Simulation summary

- amorphous Ge34Si8Te51Se7: r²SCAN with HSE06's shift (remark: a learned potential made the glass) refractive index at 1550 nm 3.983
- amorphous La66Zr34 oxide: DFT-r2SCAN (remark: a learned potential made the glass) static dielectric constant 25.1
- amorphous Al60La40 oxynitride with 41% N: r²SCAN with HSE06's shift (remark: a learned potential made the glass) calculated Tauc gap 3.84 eV, refractive index at 633 nm 2.101
- Ge43Se57 glass: r²SCAN+rVV10 (remark: a learned potential made the glass) density 4.590 g/cm³, Young's modulus 24.7 GPa, mean coordination 2.84, mean bond length 2.448 Å, formation energy -0.162 eV/atom
- Ge18As23Se59 glass: r²SCAN with HSE06's shift (remark: a learned potential made the glass; this method failed a lab check: Tauc gap, between like materials) calculated Tauc gap 1.54 eV
- amorphous Hf89Nb11 oxide: r²SCAN+rVV10 (remark: a learned potential made the glass) density 9.042 g/cm³, Young's modulus 142 GPa, mean coordination of the cations 6.51, mean bond length 2.100 Å, formation energy -3.62 eV/atom
- Hf0.59Si0.23Y0.18O1.296N0.409 glass: r²SCAN+rVV10 (remark: a learned potential made the glass) density 7.347 g/cm³, Young's modulus 133 GPa, mean coordination of the cations 5.65, mean bond length 2.091 Å, formation energy -3.07 eV/atom
- amorphous Al75Si25 oxynitride with 42% N: r²SCAN+rVV10 (remark: a learned potential made the glass) density 3.052 g/cm³, Young's modulus 185 GPa, mean coordination of the cations 4.27, mean bond length 1.812 Å, formation energy -2.31 eV/atom
- Ge24Sb25Te51 glass: r²SCAN with HSE06's shift (remark: a learned potential made the glass; this method failed a lab check: Tauc gap, between like materials) calculated Tauc gap 0.482 eV
- non-crystalline Ni79Si21: DFT-r2SCAN (remark: a learned potential made the glass) density 8.056 g/cm³, mean coordination 12.1, mean bond length 2.464 Å, formation energy -0.250 eV/atom
- Ge44Si23Te20Se13 glass: r²SCAN with HSE06's shift (remark: a learned potential made the glass; this method failed a lab check: Tauc gap, between like materials) calculated Tauc gap 0.673 eV
- 34.6Al2O3·52.9HfO2·12.5La2O3 glass: r²SCAN+rVV10 (remark: a learned potential made the glass) density 6.204 g/cm³, Young's modulus 128 GPa, mean coordination of the cations 5.53, mean bond length 2.072 Å, formation energy -3.52 eV/atom
- Si0.72Al0.28O1.353N0.338 glass: r²SCAN with HSE06's shift (remark: a learned potential made the glass) calculated Tauc gap 5.99 eV, refractive index at 633 nm 1.636
- amorphous Zn65Sn24Al11 oxide: r²SCAN+rVV10 (remark: a learned potential made the glass) density 5.596 g/cm³, Young's modulus 107 GPa, mean coordination of the cations 4.62, mean bond length 1.992 Å, formation energy -1.80 eV/atom
- Ge31Sb15Te54 glass: r²SCAN with HSE06's shift (remark: a learned potential made the glass; this method failed a lab check: Tauc gap, between like materials) calculated Tauc gap 0.497 eV
- B51N21H28 glass (2.017 g/cm3): DFT-r2SCAN (remark: a learned potential made the glass) static dielectric constant 6.24
- Ga15Ge31Se54 glass: DFT-HSE06 (remark: a learned potential made the glass) calculated gap without tail states 2.12 eV
- amorphous Ge53Ti22Nb6Te19 oxide: r²SCAN with HSE06's shift (remark: a learned potential made the glass) calculated Tauc gap 4.08 eV, refractive index at 633 nm 1.927
- 32.5Ta2O5·41.1TiO2·26.5HfO2 glass: r²SCAN with HSE06's shift (remark: a learned potential made the glass) calculated Tauc gap 4.26 eV, refractive index at 633 nm 2.205
- amorphous Nb45Ti28Ge18Si9 oxide: DFT-r2SCAN (remark: a learned potential made the glass) static dielectric constant 19.4
- 81.2ZnO·14.6SnO2·4.2Ga2O3 glass: DFT-r2SCAN (remark: a learned potential made the glass) static dielectric constant 14.1
- Hf0.51Zr0.29Lu0.12Si0.08O1.203N0.491 glass: r²SCAN with HSE06's shift (remark: a learned potential made the glass) calculated Tauc gap 3.62 eV, refractive index at 633 nm 2.286
- La0.44Zr0.35Al0.21O0.67N0.67 glass: DFT-r2SCAN (remark: a learned potential made the glass) static dielectric constant 24.5
- 21.2Nb2O5·8.5TiO2·70.3TeO2 glass: DFT-r2SCAN (remark: a learned potential made the glass) static dielectric constant 29.8
- 78.8SnO2·13.3In2O3·7.9Al2O3 glass: r²SCAN+rVV10 (remark: a learned potential made the glass) density 6.315 g/cm³, Young's modulus 127 GPa, mean coordination of the cations 5.73, mean bond length 2.062 Å, formation energy -1.92 eV/atom
- Si0.41B0.24Al0.18La0.17O0.817N0.592 glass: r²SCAN+rVV10 (remark: a learned potential made the glass) density 3.440 g/cm³, Young's modulus 103 GPa, mean coordination of the cations 4.28, mean bond length 1.911 Å, formation energy -2.25 eV/atom
- 72.6SiO2·27.4Al2O3 glass: DFT-r2SCAN (remark: a learned potential made the glass) formation energy -2.972 eV/atom
- Sc0.37Hf0.35Zr0.28O1.507N0.205 glass: DFT-r2SCAN (remark: a learned potential made the glass) static dielectric constant 23.3
- Ge31As36Se33 glass: r²SCAN with HSE06's shift (remark: a learned potential made the glass) refractive index at 1550 nm 3.580
- 38Al2O3·27.8La2O3·19.4Y2O3·14.8HfO2 glass: r²SCAN with HSE06's shift (remark: a learned potential made the glass) calculated Tauc gap 5.66 eV, refractive index at 633 nm 1.909
- non-crystalline Co59Ni17B24: DFT-r2SCAN (remark: a learned potential made the glass) density 8.261 g/cm³, mean coordination 12.1, mean bond length 2.376 Å, formation energy 0.0128 eV/atom
- amorphous Hf82Al10Mg8 oxynitride with 40% N: r²SCAN with HSE06's shift (remark: a learned potential made the glass) calculated Tauc gap 3.41 eV, refractive index at 633 nm 2.327